Calculated properties

Task: estimate the r²SCAN result for monoclinic Na$_{2}$CuZnF$_{6}$ (P2$_{1}$/c, no. 14).
Answer: electron effective mass m* 9.10 m₀

Q: What does r²SCAN give for RbNp(PO4)2 (C2/m)?
A: The electron effective mass m* is 14.00 m₀.

Q: What does r²SCAN give for hexagonal LaAgO$_{2}$ (P6$_{3}$/mmc, no. 194)?
A: The electron effective mass m* is 0.83 m₀.

Task: estimate the r2SCAN+U result for triclinic K$_{2}$Fe(SeO$_{4}$)$_{2}$·2H$_{2}$O (P-1, no. 2).
Answer: electron effective mass m* 0.60 m₀